Task: estimate the AM05 result for a substitutional Ba impurity at the Sc site in AlB2-type ScB2 (1 in every 8 substituted).
Answer: density of states within about 0.4 eV of the Fermi energy 0.371 states/eV per atom

Q: What does vdW-DF2 give for a substitutional Pb impurity at the In site (11-fold site) in hexagonal In6Au4Ba (P-6m2, hexagonal) (1 in every 18 substituted) (remark: doubtful)?
A: The density of states within about 0.4 eV of the Fermi energy is 0.389 states/eV per atom.

Q: What does HSE give for neutral Pd on the Ag site (site 2 of 2) in orthorhombic Ag3Pd (Pmmn, orthorhombic) (supercell size: 32 atoms)?
A: The density of states within about 0.4 eV of the Fermi energy is 0.213 states/eV per atom.

Task: estimate the HSE result for monoclinic Y4CNSe2 (P2/m, monoclinic).
Answer: density of states within about 0.4 eV of the Fermi energy 0.220 states/eV per atom

Task: estimate the r2SCAN+rVV10 result for a substitutional Zn impurity at the Co site in rhombohedral CoPtO2 (R-3m, rhombohedral) (1 in every 7 substituted).
Answer: density of states within about 0.4 eV of the Fermi energy 0.259 states/eV per atom

Task: estimate the r²SCAN result for rhombohedral In3Se2S2 (R3m, rhombohedral).
Answer: density of states within about 0.4 eV of the Fermi energy 0.322 states/eV per atom

Task: estimate the r²SCAN result for FrPtF6 (R-3m).
Answer: density of states within about 0.4 eV of the Fermi energy 0.972 states/eV per atom

Q: What does N12 give for rhombohedral Sn6Cu5Au (R-3, rhombohedral)?
A: The density of states within about 0.4 eV of the Fermi energy is 0.339 states/eV per atom.

Task: estimate the GGA-PBEsol result for monoclinic ZnRu2La2 (C2/m, monoclinic).
Answer: density of states within about 0.4 eV of the Fermi energy 0.735 states/eV per atom

Q: What does GGA-PBEsol give for tetragonal AlGa2Sc2 (P4/mbm, tetragonal)?
A: The density of states within about 0.4 eV of the Fermi energy is 0.499 states/eV per atom.

Task: estimate the r2SCAN+SOC result for a substitutional Hf impurity at the Yb site (20-fold site) in monoclinic Al2CuYb (C2/m, monoclinic) (1 in every 9 substituted) (remark: doubtful: the average over energy may be far from the value at the Fermi level itself, and can even change the other way).
Answer: density of states within about 0.4 eV of the Fermi energy 2.153 states/eV per atom

Task: estimate the r²SCAN result for neutral Ir on the Sc site (next to 6 Ag, 2 Ir and 6 Sc) in orthorhombic Ag5IrSc6 (Immm, orthorhombic) (supercell size: 24 atoms).
Answer: density of states within about 0.4 eV of the Fermi energy 0.671 states/eV per atom

Task: estimate the mBEEF result for the neutral O vacancy in cubic SnTaK2O6 (Fm-3m, cubic) (supercell size: 30 atoms).
Answer: density of states within about 0.4 eV of the Fermi energy 0.387 states/eV per atom

Q: What does r²SCAN give for trigonal PdZr3Hf3Sb2 (P31m, trigonal)?
A: The density of states within about 0.4 eV of the Fermi energy is 0.612 states/eV per atom.

Q: What does rVV10 give for a substitutional Sc impurity at the Ta site in rhombohedral TaS2 (R-3m, rhombohedral) (with 8.33% scandium) (remark: doubtful: the cells may differ in a second way, such as a distortion that only some of them made, so their differences needn't come from the stated change)?
A: The density of states within about 0.4 eV of the Fermi energy is 0.345 states/eV per atom.

Q: What does GGA-PBEsol give for neutral Sc on the In site in trigonal In3Ru2Sc3 (P31m, trigonal) (supercell size: 24 atoms)?
A: The density of states within about 0.4 eV of the Fermi energy is 0.694 states/eV per atom.

Q: What does HSEsol give for cubic PtSi2 (Fm-3m, cubic)?
A: The density of states within about 0.4 eV of the Fermi energy is 0.225 states/eV per atom.

Task: estimate the HSE result for a substitutional Ga impurity at the Al site (13-fold site) in rhombohedral Al4PdIr2La (R-3m, rhombohedral) (1 in every 16 substituted).
Answer: density of states within about 0.4 eV of the Fermi energy 0.304 states/eV per atom

Task: estimate the GGA-PBEsol result for tetragonal Ni4Pt2Co2Si3Ge (I4mm, tetragonal).
Answer: density of states within about 0.4 eV of the Fermi energy 0.688 states/eV per atom and ΔE_mix vs. P4mm CoPtNi2Ge2 and P4mm CoPtNi2Si2 1.637 meV/atom

Task: estimate the r²SCAN result for neutral In on the Sn site (5-fold site) in tetragonal Ba2In4GeSn3 (P-4m2, tetragonal) (supercell size: 30 atoms).
Answer: density of states within about 0.4 eV of the Fermi energy 0.316 states/eV per atom

Task: estimate the HISS result for tetragonal NiCo7Fe8 (I4/mmm, tetragonal).
Answer: density of states within about 0.4 eV of the Fermi energy 0.186 states/eV per atom, spin polarization near E_F 6.75 % and max. atomic spin moment m_s 3.484 μ_B

Q: What does HSE give for neutral Ta on the Ti site in rhombohedral Nb2TaTiC3 (R3m, rhombohedral) (supercell size: 28 atoms)?
A: The density of states within about 0.4 eV of the Fermi energy is 0.342 states/eV per atom.

Task: estimate the mBEEF result for orthorhombic Mo5Sc (Cmmm, orthorhombic).
Answer: density of states within about 0.4 eV of the Fermi energy 0.614 states/eV per atom

Q: What does GGA-PBEsol give for a neutral Sc-on-Co antisite in Sc4RuCo (I422) (24-atom cell)?
A: The density of states within about 0.4 eV of the Fermi energy is 1.109 states/eV per atom.

Task: estimate the HSE result for a substitutional P impurity at the N site (next to 6 Hf) in rhombohedral ZrHf3CN2 (R3m, rhombohedral) (1 in every 8 substituted).
Answer: density of states within about 0.4 eV of the Fermi energy 0.353 states/eV per atom

Task: estimate the GGA-PBEsol result for hexagonal GaCo3Sc2 (P63/mmc, hexagonal) (remark: doubtful: it relaxed to a cell whose proportions differ from the given one's by over 8%).
Answer: density of states within about 0.4 eV of the Fermi energy 1.214 states/eV per atom, spin polarization near E_F -8.43 %, G_VRH 61.69 GPa, VRH Young's modulus 162.8 GPa, second-order elastic constant C11 267.6 GPa and second-order elastic constant C12 96.51 GPa

Task: estimate the r2SCAN+rVV10 result for tetragonal HfCo2Si2 (I4/mmm, tetragonal).
Answer: density of states within about 0.4 eV of the Fermi energy 0.466 states/eV per atom

Task: estimate the SOGGA result for neutral As on the Si site in monoclinic Nb5SiAs2 (C2/c, monoclinic) (supercell size: 32 atoms).
Answer: density of states within about 0.4 eV of the Fermi energy 0.559 states/eV per atom

Task: estimate the WC result for orthorhombic In3Ti5 (Cmmm, orthorhombic).
Answer: density of states within about 0.4 eV of the Fermi energy 1.248 states/eV per atom

Task: estimate the vdW-DF-cx result for a substitutional Ta impurity at the Ca site (next to 12 Al, 3 Ca and 1 La) in rhombohedral Al8LaCa3 (R3m, rhombohedral) (with 16.7% tantalum).
Answer: density of states within about 0.4 eV of the Fermi energy 0.515 states/eV per atom

Q: What does r2SCAN+rVV10 give for trigonal AgCo (P-3m1, trigonal)?
A: The density of states within about 0.4 eV of the Fermi energy is 0.596 states/eV per atom, the spin polarization near E_F is -56.16 % and the max. atomic spin moment m_s is 2.065 μ_B.

Task: estimate the r²SCAN result for orthorhombic Cr2LuLaCSi2 (Cmcm, orthorhombic).
Answer: density of states within about 0.4 eV of the Fermi energy 0.683 states/eV per atom and ΔE_mix vs. I4/mmm La2Cr2CSi2 and I4/mmm Lu2Cr2CSi2 29.81 meV/atom